First-principles data

tetragonal Pd12Ti3Y in P4/mmm, no. 123 | TM | D(E) averaged from about 0.4 eV below to about 0.4 eV above EF 0.251 states/eV per atom
tetragonal Rh6WMoTi8 in I4/mmm, no. 139 | PET-MAD-S 1.6 (machine-learned potential) | polycrystalline shear modulus in the Voigt-Reuss-Hill approximation 48.80 GPa | VRH Young's modulus 133.1 GPa | maximum phonon frequency at Γ (simulation cell) 285.8 1/cm | alloy formation enthalpy from the P4/mmm parent compounds Ti4MoRh3 and Ti4WRh3 1.849 meV per atom | Poisson's ratio from the Hill-averaged bulk and shear moduli 0.364 | longitudinal sound velocity vl (polycrystalline) 5.084 km/s
orthorhombic HfInCuSe4 in Imma, no. 74, Cd-for-Cu substitution, on 1 of 4 sublattice sites | PET-OMat-S+D3(BJ) (machine-learned potential) | substitution energy -0.38 eV
V3B2 in P4/mbm | r²SCAN | D(E) averaged from about 0.2 eV below to about 0.2 eV above EF 0.331 states/eV per atom
cubic InIrZrMg in F-43m, no. 216 | PBEsol | cell volume per atom 17.6 Å3/atom
orthorhombic AlIn2Sc5 in Fmmm, no. 69, Zn-for-Al substitution, on 1 of 4 sublattice sites | PBEsol (remark: doubtful: it relaxed to a cell whose proportions differ from the given one's by over 8%) | substitution energy 0.60 eV
tetragonal Zr6C2N(100) surface in P42/mnm, no. 136, slab thickness = 10.8 Å | r²SCAN | surface energy σ 2.42 J/m2
tetragonal Zn4AgPd5 in P4/mmm, no. 123, neutral vacant Zn site (site 2 of 2), 40-atom cell, μi = μi(pure element) | vdW-DF2 (remark: doubtful: it includes the strain energy of another functional's geometry) | ΔEf 0.31 eV